| crystal | space group | case | theory | remark | indium-115 isotropic HFC constant [MHz] | b(¹¹⁵In) (A∥ = a + 2b) [MHz] |
|---|---|---|---|---|---|---|
| bixbyite In2O3 | Ia-3 | Ru on In's site, charge +1, spin 1, on the In site with 6 O at a mean 2.18 Å, about Ci symmetry, nucleus: In with 6 O at 2.13 to 2.25 Å, 3.35 Å from the atom with the most spin, mean of 2 alike | DD-PBE0 on HSE06 geometries | the isotropic part lacks core polarization | -4.90 | 0.53 |